Computed values

Compound	Symmetry	Case	Theory	Remark	Result
TiSiO<sub>4</sub>	Cmmm	(100)-oriented surface, 6.3 Å film	HSEsol	-	valence band maximum below the vacuum level 9.1 eV
Ti<sub>2</sub>TaNi<sub>2</sub>Al<sub>11</sub>	P4mm	neutral aluminum vacancy (V<sub>Al</sub>) (site 7 of 7), 32-atom cell	GGA-PBE	-	DOS near E<sub>F</sub> (about ±0.4 eV) 0.421 states/eV per atom
Cs<sub>2</sub>Zn<sub>2</sub>B<sub>2</sub>As<sub>3</sub>PO<sub>16</sub>	P1	-	LDA	-	crystal density 4.132 g/cm3; mean nearest-neighbour distance 1.695 Å; length of lattice vector a 7.466 Å; b-axis length 7.891 Å; c 8.005 Å; mean bond length at the P site for 4-fold coordination 1.542 Å
ordered Ta<sub>0.5</sub>Nb<sub>0.5</sub>P	Cm	neutral phosphorus vacancy (V<sub>P</sub>) (site 6 of 6), 36-atom cell	r²SCAN	-	DOS near E<sub>F</sub> (about ±0.4 eV) 0.274 states/eV per atom
Cd<sub>2</sub>YBiO<sub>4</sub>Br<sub>2</sub>	Pm	-	MACE-MPA-0 (machine-learned potential)	doubtful: the cell and its end members may not have kept one structure	ΔH<sub>mix</sub> relative to CdBiO<sub>2</sub>Br (P21/m) and CdYO<sub>2</sub>Br (P21/m) 2.744 meV per atom
3C-SiC	-	aluminum substituting for silicon (Al<sub>Si</sub>), 1 in 27	GGA-PBEsol	doubtful	cell spin magnetic moment 0.002 μB; maximum local spin moment 0.000 μB
GaS	P6<sub>3</sub>mc	neutral gallium vacancy (V<sub>Ga</sub>) (site 2 of 4), 48-atom cell	PBE+D3(BJ)	doubtful	cell spin magnetic moment 0.119 μB; maximum local spin moment 0.007 μB
ordered W<sub>0.5</sub>Mo<sub>0.5</sub>S<sub>0.5</sub>Te<sub>1.5</sub>	P-3m1	bismuth substituting for tellurium (Bi<sub>Te</sub>) (site 1 of 3), 1 in 18	rev-vdW-DF2	-	length of lattice vector a 3.433 Å; c 27.51 Å; average distance from the dopant site to its 3 nearest neighbors 2.883 Å; change in average atomic volume 0.042 %